TaCl₅ on the unpassivated, Ti-terminated (111) surface of TiN, intact molecule, surface coverage 1.08 nm^-2 by rev-vdW-DF2 (remark: the same calculation in r2SCAN+rVV10 missed its lab check; at best metastable, as a reacted form is lower in r2SCAN+rVV10) -> E_slab+ads − E_slab − E_ads,free -6.15 eV
Ru(tmm)(CO)3 adsorbed on Ru(10-15) precovered with 2.4 tmm per nm², 1.69 nm² cell, tmm: trimethylenemethane by r2SCAN+rVV10//rev-vdW-DF2 (remark: the same calculation in rev-vdW-DF2 missed its lab check on clean surfaces; a ligand is bound by another atom than usual) -> chemisorption or physisorption energy (negative if bound) -3.92 eV
CO adsorbed on diamond(111), with one H on each top C atom, coverage 1.14 per nm², intact by RPBE-D3//r2SCAN+rVV10 (remark: not checked against measurements) -> E_slab+ads − E_slab − E_ads,free -0.11 eV
RuO₄ adsorbed on the clean p(2×2) Si₀.₅Ge₀.₅(100) surface with buckled dimers, intact molecule, surface coverage 0.82 nm^-2 by r2SCAN+rVV10 (remark: this method missed its lab check; not fully relaxed; partly dissociated, with a bond stretched by over 18%; the gap nearly closes, so it's sensitive to the cell and method; one random arrangement of the alloy; at best metastable, as a reacted form is lower in r2SCAN+rVV10) -> E_slab+ads − E_slab − E_ads,free -6.12 eV
GeH₄(ads) on bare β-phase Si₃N₄(0001), intact molecule, surface coverage 0.67 nm^-2 by RPBE-D3//r2SCAN+rVV10 (remark: not checked against measurements; the surface is metastable, as it has a lower form; at best metastable, as a reacted form is lower in r2SCAN+rVV10) -> E_slab+ads − E_slab − E_ads,free -0.87 eV
NH₃(ad) on a Mo(110) slab preloaded with 1.7 acac ligands per nm², 1.75 nm² cell, acac: acetylacetonate by RPBE//rev-vdW-DF2 (remark: the same calculation in rev-vdW-DF2 missed its lab check on clean surfaces; the search may have missed a lower arrangement of the layer) -> chemisorption or physisorption energy (negative if bound) -0.37 eV
single N atom on AlN(0001) whose outermost Al atoms carry OH (75%) and H₂O (25%), adsorbate density 1.00 nm^-2 by RPBE-D3//r2SCAN+rVV10 (remark: not checked against measurements; the slab has an unscreened polarization field; the surface is metastable, as it has a lower form; at best metastable, as a reacted form is lower in r2SCAN+rVV10) -> E_slab+ads − E_slab − E_ads,free -0.08 eV, adsorption energy E_ads, with ½ E(N₂) as the adsorbate reference 4.98 eV
N₂H₄ on Rh(211) with 1.7 hfac nm⁻² preadsorbed, 1.78 nm² cell, hfac: hexafluoroacetylacetonate by RPBE//rev-vdW-DF2 (remark: the same calculation in rev-vdW-DF2 missed its lab check on clean surfaces; the layer rearranges into a higher form than its reference, and a lower one may exist; the layer has a lower arrangement that the search missed; the search may have missed a lower arrangement of the layer) -> chemisorption or physisorption energy (negative if bound) -0.97 eV
WF₆ adsorbed on α-quartz SiO₂(10-10) with 7.6 vicinal silanols per nm², intact molecule, surface coverage 0.76 nm^-2 by HSE06-D3//r2SCAN+rVV10 (remark: the same calculation in r2SCAN+rVV10 missed its lab check) -> E_slab+ads − E_slab − E_ads,free -0.36 eV
SiMe3(NMe2) adsorbed on bare 4H-SiC(11-20), intact molecule, surface coverage 0.93 nm^-2 by HSE06-D3//r2SCAN+rVV10 (remark: the same calculation in r2SCAN+rVV10 missed its lab check; at best metastable, as a reacted form is lower in r2SCAN+rVV10) -> E_slab+ads − E_slab − E_ads,free -2.04 eV
SiF₄ surface species on a Mo₅Si₃(110) slab with silicon termination by r2SCAN+rVV10//rev-vdW-DF2 (remark: the same calculation in rev-vdW-DF2 missed its lab check) -> chemisorption or physisorption energy (negative if bound) -0.28 eV, ΔE_form with HF, SiH₄ and H₂ gases as the energy reference -5.81 eV
InMe3 adsorbed on Ge(111), with one Cl on each top Ge atom, intact molecule, surface coverage 0.80 nm^-2 by ωB97M-V//r2SCAN+rVV10 (remark: not checked against measurements) -> E_slab+ads − E_slab − E_ads,free -0.46 eV
CO-precovered (3.0 nm⁻²), Si-terminated Mo₃Si(110) with adsorbed SiH₂Cl₂, 1.35 nm² of surface per periodic cell by optB88-vdW//rev-vdW-DF2 (remark: the same calculation in rev-vdW-DF2 missed its lab check on clean surfaces; an adsorbed state may be short-lived; it may split as it lands) -> chemisorption or physisorption energy (negative if bound) -1.35 eV, change in E_ads with respect to the pristine surface (positive = less strongly bound) 0.09 eV
CH₃-precovered (8.6 nm⁻²), Al-terminated Al₃Ta(110) with adsorbed CH₄, 1.4 nm² of surface per periodic cell by rev-vdW-DF2 (remark: this method missed its lab check on clean surfaces; the layer has a lower arrangement that the search missed) -> chemisorption or physisorption energy (negative if bound) -0.14 eV, change in E_ads with respect to the pristine surface (positive = less strongly bound) 0.00 eV
HI(ad) on an Ir(111) slab preloaded with 3.1 acac ligands per nm², 1.61 nm² cell, acac: acetylacetonate by r2SCAN+rVV10//rev-vdW-DF2 (remark: the same calculation in rev-vdW-DF2 missed its lab check on clean surfaces; the layer has a lower arrangement that the search missed; the search may have missed a lower arrangement of the layer) -> chemisorption or physisorption energy (negative if bound) -0.29 eV
Si₂Cl₆ on Ni/Si-terminated NiSi(111) with 5.2 preadsorbed Cl atoms/nm², 1.16 nm² of surface per periodic cell by optB88-vdW//rev-vdW-DF2 (remark: the same calculation in rev-vdW-DF2 missed its lab check on clean surfaces) -> chemisorption or physisorption energy (negative if bound) -0.67 eV, change in E_ads with respect to the pristine surface (positive = less strongly bound) 0.04 eV
BCl₃ on GaAs(100)-(2×2) whose outermost layer consists of As-S pairs, intact molecule, surface coverage 0.78 nm^-2 by rev-vdW-DF2//r2SCAN+rVV10 (remark: not checked against measurements) -> E_slab+ads − E_slab − E_ads,free -0.55 eV
Si2Cl6 adsorbed on Si-terminated IrSi(011) (axes b < a < c) precovered with 5.1 F per nm², 1.57 nm² cell by r2SCAN+rVV10//rev-vdW-DF2 (remark: the same calculation in rev-vdW-DF2 missed its lab check on clean surfaces) -> chemisorption or physisorption energy (negative if bound) -0.68 eV, change in E_ads with respect to the pristine surface (positive = less strongly bound) -0.02 eV
SiCl₄ adsorbate on the CoSi(100) slab with mixed Co–Si termination and a pre-existing adlayer of 3.4 CH₂CHCH₂ units per nm², 1.17 nm² of surface per periodic cell by r2SCAN+rVV10//rev-vdW-DF2 (remark: the same calculation in rev-vdW-DF2 missed its lab check on clean surfaces; the slab's lower magnetic state isn't used) -> chemisorption or physisorption energy (negative if bound) -0.43 eV
SiH2F2 adsorbed on Si/Ti-terminated Ti5Si3(0001) by rev-vdW-DF2 (remark: this method missed its lab check; the program warned about an electronic state) -> chemisorption or physisorption energy (negative if bound) -2.35 eV, ΔE_form with HF, SiH₄ and H₂ gases as the energy reference -4.82 eV
SiHCl₃ on GaN(0001) with 75% of top Ga sites capped by OH and 25% by H₂O, intact molecule, surface coverage 0.95 nm^-2 by RPBE-D3//r2SCAN+rVV10 (remark: not checked against measurements; the slab has an unscreened polarization field; the surface is metastable, as it has a lower form; at best metastable, as a reacted form is lower in r2SCAN+rVV10) -> E_slab+ads − E_slab − E_ads,free -0.35 eV
SiH3CH3 adsorbed on Ni-terminated δ-Ni2Si(100) (axes b < a < c) precovered with 5.7 Cl per nm², 1.05 nm² cell by optB88-vdW//rev-vdW-DF2 (remark: the same calculation in rev-vdW-DF2 missed its lab check on clean surfaces) -> chemisorption or physisorption energy (negative if bound) -1.41 eV
CO-precovered (7.4 nm⁻²), Al-terminated RuAl(100) with adsorbed Al(C₂H₅)₃, 1.07 nm² of surface per periodic cell by r2SCAN+rVV10//rev-vdW-DF2 (remark: the same calculation in rev-vdW-DF2 missed its lab check on clean surfaces; the layer rearranges into a lower form than its reference) -> chemisorption or physisorption energy (negative if bound) -1.43 eV
CH₃ adsorbed on the Al/Ni-terminated (110) surface of NiAl precovered with 3.0 Me-amd per nm², 1.64 nm² cell, Me-amd: N,N'-dimethylacetamidinate by rev-vdW-DF2 (remark: this method missed its lab check on clean surfaces) -> chemisorption or physisorption energy (negative if bound) -1.60 eV
dicobalt hexacarbonyl tert-butylacetylene adsorbed on Si(111), with one Cl on each top Si atom, coverage 0.87 per nm², intact by ωB97M-V//r2SCAN+rVV10 (remark: not checked against measurements) -> E_slab+ads − E_slab − E_ads,free -0.81 eV
TiCpCl3 adsorbed on Al-terminated Al3Ti(110) precovered with 8.6 Cl per nm², 1.4 nm² of surface per periodic cell by rev-vdW-DF2 (remark: this method missed its lab check on clean surfaces; the surface itself rearranges; an adsorbed state may be short-lived; may include a further rebuilding of the surface; the layer is metastable) -> chemisorption or physisorption energy (negative if bound) -0.55 eV
Si3H8 adsorbed on Si-terminated NbSi2(10-12) precovered with 5.2 I per nm², 1.53 nm² cell by r2SCAN+rVV10//rev-vdW-DF2 (remark: the same calculation in rev-vdW-DF2 missed its lab check on clean surfaces; an adsorbed state may be short-lived) -> chemisorption or physisorption energy (negative if bound) -0.54 eV
HNMe2 adsorbed on bare zinc-blende ZnS(110), coverage 0.82 per nm², intact by rev-vdW-DF2//r2SCAN+rVV10 (remark: the same calculation in r2SCAN+rVV10 missed its lab check) -> E_slab+ads − E_slab − E_ads,free -1.32 eV
AlClF₂ surface species on a Ni₂Al₃(10-11) slab with aluminum termination by RPBE//rev-vdW-DF2 (remark: the same calculation in rev-vdW-DF2 missed its lab check) -> chemisorption or physisorption energy (negative if bound) -2.01 eV, energy of formation from Al(s), HCl(g), HF(g) and H₂(g) -5.32 eV
MoCl5 adsorbed on bare rutile SnO2(110), coverage 0.78 per nm², intact by RPBE-D3//r2SCAN+rVV10 (remark: not checked against measurements; the gap nearly closes, so it's sensitive to the cell and method; depends on the slab's thickness; at best metastable, as a reacted form is lower in r2SCAN+rVV10) -> E_slab+ads − E_slab − E_ads,free -1.74 eV
RuCl₂(CO)₃ on Ru/Si-terminated CsCl-type RuSi(110) precovered with 10.3 H atoms per square nanometre, 0.97 nm² of surface per periodic cell by RPBE//rev-vdW-DF2 (remark: the same calculation in rev-vdW-DF2 missed its lab check on clean surfaces) -> chemisorption or physisorption energy (negative if bound) -0.13 eV, change in E_ads with respect to the pristine surface (positive = less strongly bound) 1.05 eV
AlEt3 adsorbed on bare bixbyite Y2O3(111), intact molecule, surface coverage 0.52 nm^-2 by rev-vdW-DF2//r2SCAN+rVV10 (remark: not checked against measurements; counts from the monomer, though the vapour can be largely dimers) -> E_slab+ads − E_slab − E_ads,free -2.85 eV